At the PBEsol level, rhombohedral Al4C3 (R-3m) (-1% biaxial strain in the (10-10) plane) shows an energy relative to the unstrained cell of 2.736 meV/atom and a mean in-plane stress, positive in tension of -3.694 GPa. At the MACE-MPA-0 (machine-learned potential) level, Ag1 O2 Pd1 (Pmmm) (biaxially strained by +2% in the (001) plane) shows an energy relative to the unstrained cell of 4.959 meV/atom and a mean in-plane stress, positive in tension of 2.846 GPa. At the PET-OMAD-S+D3(BJ) (machine-learned potential) level, LiBa4CuC2O10 (I-42m) (+1.5% uniaxial strain along [100]) shows an energy relative to the unstrained cell of 1.220 meV/atom and a uniaxial stress, positive in tension of 1.905 GPa. At the SevenNet-l3i5 (machine-learned potential) level, Al2 Bi3 Ga3 Sb2 (C2) (biaxially strained by +2.4% in the (001) plane) shows an energy relative to the unstrained cell of 6.067 meV/atom and a mean in-plane stress, positive in tension of 1.259 GPa.